Computed values

We ran DFT-r2SCAN on the (100) surface of In2AlSb3 (I-4m2) (9.1 Å film) and found that its surface energy is 0.50 J/m².
When Sr2HfSnO6 (100) (No. 87) (11.5 Å thick film) is calculated with DFT-r2SCAN, the ionization potential is 6.30 eV.
We ran WC on Hf2TaNbWC5 (Cm) and found that its calculated band gap is 0.00 eV.
We ran optB88-vdW on a neutral F interstitial in KAuF4 (I4/mcm) (24-atom cell, from the pure elements) (remark: doubtful: it includes the strain energy of another functional's geometry) and found that its defect formation energy is 0.09 eV.